Simulation summary

[transition-state theory on r2SCAN+rVV10] bare Cu(111), reaction Mo(NtBu)2(NMe2)2 → C12H29MoN4* + H* (by C-H scission; Mo(NtBu)2(NMe2)2 = bis(tert-butylimido)bis(dimethylamido)molybdenum), 1.48 nm² cell, gas at 10 Pa (remark: this method missed its lab check on sticking probabilities; with estimated vibrations): Arrhenius activation energy of the reaction from the adsorbed state (250 °C) = 1.06 eV, log10 of the prefactor of the reaction from the adsorbed state in s⁻¹ (250 °C) = 13.8, log10 of the rate constant of the reaction from the adsorbed state in s⁻¹ (250 °C) = 3.6, log10 of the reverse rate constant in s⁻¹ (250 °C) = 6.3, log10 of the reaction probability per collision (250 °C) = -0.8
[transition-state theory on ωB97M-V//r2SCAN+rVV10] β-Si3N4(0001) with 6.0 OH and 6.0 NH per nm², carrying the product of O-H* + Ru(EtCp)2 → O-Ru(EtCp)* + EtCpH, reaction Ru(EtCp)* + H2 → RuH(EtCp)* + H* (with that H on an atom that held the fragment), 1.50 nm² cell, gas at 10 Pa (remark: not checked against measurements; includes a rearrangement of the surface; the slab has a lower form): Arrhenius activation energy of the reaction from the adsorbed state (250 °C) = 0.97 eV, log10 of the rate constant of the reaction from the adsorbed state in s⁻¹ (250 °C) = 3.4, log10 of the forward rate per site in s⁻¹, ignoring the reverse reaction (250 °C) = -3.5
[transition-state theory on rev-vdW-DF2//r2SCAN+rVV10] bare W(110), reaction Ru(C6H6)(chd) → C12H13Ru* + H* (by C-H scission; Ru(C6H6)(chd) = (benzene)(1,3-cyclohexadiene)ruthenium), 1.13 nm² cell, gas at 10 Pa (remark: this method missed its lab check on sticking probabilities; crowded by its periodic images; the adsorbed molecule has a nearly broken bond): Arrhenius activation energy of the reaction from the adsorbed state (250 °C) = 0.99 eV, log10 of the rate constant of the reaction from the adsorbed state in s⁻¹ (250 °C) = 3.5
[transition-state theory on HSE06-D3(BJ)//r2SCAN+rVV10] methylated amorphous SiO2 (a model of SiOCH), with 2.8 Si-CH3 and 1.4 OH per nm², reaction O-H* + PH3 → O-PH2* + H2, 1.45 nm² cell, gas at 10 Pa (remark: r2SCAN+rVV10 missed its lab check on sticking probabilities; one patch of a glass that a learned potential made; the slab may have a lower form): Arrhenius activation energy of the reaction from the adsorbed state (250 °C) = 3.00 eV, log10 of the rate constant of the reaction from the adsorbed state in s⁻¹ (250 °C) = -17.7, log10 of the reverse rate constant in s⁻¹ (250 °C) = -13.9, log10 of the reaction probability per collision (250 °C) = -28.4
[transition-state theory on r2SCAN+rVV10] a-Ta2O5 slab with 4.7 surface OH per nm², reaction Mo(CO)6 → Mo(CO)5* + CO, in-plane cell area 1.27 nm², pressure of the gas 10 Pa (remark: this method missed its lab check on sticking probabilities; one patch of a glass that a learned potential made; the slab has a lower form): Arrhenius activation energy of the reaction from the adsorbed state (250 °C) = 1.22 eV, log10 of the prefactor of the reaction from the adsorbed state in s⁻¹ (250 °C) = 13.0, log10 of the rate constant of the reaction from the adsorbed state in s⁻¹ (250 °C) = 1.3, log10 of the reverse rate constant in s⁻¹ (250 °C) = 6.7, log10 of the reaction probability per collision (250 °C) = -9.2
[transition-state theory on rev-vdW-DF2//r2SCAN+rVV10] a-Al2O3 slab with 7.2 surface OH per nm², reaction O-H* + TiCl4 → O-TiCl3* + HCl, in-plane cell area 1.11 nm², pressure of the gas 10 Pa (remark: this method missed its lab check on sticking probabilities; one patch of a glass that a learned potential made; other bonds change too; the slab has a lower form; with estimated vibrations): Arrhenius activation energy of the reaction from the adsorbed state (250 °C) = 0.52 eV, log10 of the rate constant of the reaction from the adsorbed state in s⁻¹ (250 °C) = 7.0, log10 of the reverse rate constant in s⁻¹ (250 °C) = 8.5, log10 of the reaction probability per collision (250 °C) = -0.1
[transition-state theory on HSE06-D3(BJ)//r2SCAN+rVV10] amorphous HfO2 with 6.7 OH per nm², reaction O-H* + Hf(MeCp)2Me2 → O-Hf(MeCp)2Me* + CH4 (Hf(MeCp)2Me2 = dimethylbis(methylcyclopentadienyl)hafnium) at a full inhibitor layer of butanethiol (bound by BuSH + OH* → C4H9S* + H2O; 3.3 per nm²), less one molecule per cell,, 1.19 nm² cell, gas at 10 Pa (remark: not checked against measurements; one patch of a glass that a learned potential made; with estimated vibrations): Arrhenius activation energy of the reaction from the adsorbed state (250 °C) = 0.40 eV, log10 of the rate constant of the reaction from the adsorbed state in s⁻¹ (250 °C) = 7.9, log10 of the reverse rate constant in s⁻¹ (250 °C) = -10.5, log10 of the reaction probability per collision (250 °C) = -2.1
[transition-state theory on rev-vdW-DF2//r2SCAN+rVV10] bare Ru(0001), reaction CHO2* + H2O → HCOOH + OH* at a full inhibitor layer of HCOOH (bound by HCOOH → CHO2* + ½ H2; 7.6 per nm²), 1.57 nm² cell, gas at 10 Pa (remark: r2SCAN+rVV10 missed its lab check on layers' densities and losses): Arrhenius activation energy of the reaction from the adsorbed state (250 °C) = 1.76 eV, log10 of the rate constant of the reaction from the adsorbed state in s⁻¹ (250 °C) = -3.8, log10 of the reaction probability per collision (250 °C) = -14.1
[transition-state theory on rev-vdW-DF2//r2SCAN+rVV10] clean Mo(110), reaction Mo(PhEt)2 → C16H19Mo* + H* (by C-H scission; Mo(PhEt)2 = bis(ethylbenzene)molybdenum) at a full inhibitor layer of butanal (bound by butanal → C4H7O* + ½ H2; 5.9 per nm²), less one molecule per cell,, in-plane cell area 1.54 nm², pressure of the gas 10 Pa (remark: not checked against measurements; with estimated vibrations): Arrhenius activation energy of the reaction from the adsorbed state (250 °C) = 1.66 eV, log10 of the rate constant of the reaction from the adsorbed state in s⁻¹ (250 °C) = -3.5, log10 of the reverse rate constant in s⁻¹ (250 °C) = 5.1, log10 of the reaction probability per collision (250 °C) = -17.7
[transition-state theory on r2SCAN+rVV10] TiN(111), with a full layer of O in the places of the next N, and H on one O in three, reaction O-H* + MoCl5 → O-MoCl4* + HCl at a full inhibitor layer of trimethoxy(propyl)silane (bound by Si(nPr)(OMe)3 + H* → SiC5H13O2* + CH4O; 1.8 per nm²), less one molecule per cell,, 1.62 nm² cell, gas at 10 Pa (remark: not checked against measurements; each molecule is taken to wait as the bound ion; the adsorbed precursor is ionized, so this holds only at about one per cell; with estimated vibrations): Arrhenius activation energy of the reaction from the adsorbed state (400 °C) = 0.50 eV, log10 of the prefactor of the reaction from the adsorbed state in s⁻¹ (400 °C) = 13.4, log10 of the rate constant of the reaction from the adsorbed state in s⁻¹ (400 °C) = 9.6